According to r2SCAN, Ga3AlPAs3 (P3m1) has a calculated min. direct gap of 1.276 eV.
In experiments on SiC (cubic, F-43m), the smallest direct gap is 6.0 eV (300 K). At the B3LYP level, 10H-SiC (P3m1, trigonal) shows a calculated min. direct gap of 4.879 eV.
At the HSE06 level, Cd3P2O8 (P-1, triclinic) shows a calculated min. direct gap of 4.431 eV, a Voigt–Reuss–Hill shear modulus of 20.42 GPa, a VRH Young's modulus of 55.18 GPa, a νH of 0.351, a polycrystalline P-wave velocity of 4.230 km s⁻¹ and a transverse wave speed cT in a polycrystalline solid of 2.028 km s⁻¹.
According to ωB97X, C6H5N3OS (P2_1, monoclinic) (under 6 GPa pressure) has a calculated min. direct gap of 8.316 eV.
At the LDA level, C4H9N (P2_1/c, monoclinic) (applied [100]–[010] shear of +6.75%) (remark: doubtful: the cell may not be fully relaxed) shows a calculated min. direct gap of 3.785 eV.
According to HSE06+D3(BJ), C4H9NO4Se (Pc) (+0.8% biaxial strain in the (001) plane) has a calculated min. direct gap of 5.305 eV and a direction-averaged hole mass mh (harmonic mean) of 2.343 mₑ.
According to HSE06, Na2SiSe3 (Cmc2_1, orthorhombic) (biaxially strained by +1% in the (001) plane, cell otherwise fixed) has a calculated min. direct gap of 3.378 eV, a direction-averaged hole mass mh (harmonic mean) of 1.017 mₑ, an energy relative to the unstrained structure of 0.649 meV/atom and an average in-plane normal stress (+ tensile, − compressive) of 0.609 GPa.
At the LDA level, C4H20B4Cl2N2O6 (P-1, triclinic) (under 0.5 GPa pressure) shows a calculated min. direct gap of 3.750 eV.
At the HSE06 level, RbAsS3 (Immm, orthorhombic) shows a calculated min. direct gap of 2.565 eV.
At the PBEsol level, CdTa2O6 (P42/mnm) shows a calculated min. direct gap of 2.716 eV.
At the HSE06 level, BaZnO2 (P3_121, trigonal) (under uniaxial strain of -1% in the [0001] direction) shows a calculated min. direct gap of 4.019 eV, an energy relative to the unstrained structure of 0.525 meV/atom and a σ (uniaxial, tension positive) of -0.905 GPa.
At the PBEsol0 level, Ga2F3 (C2/m) (at 4 GPa) shows a calculated min. direct gap of 4.320 eV.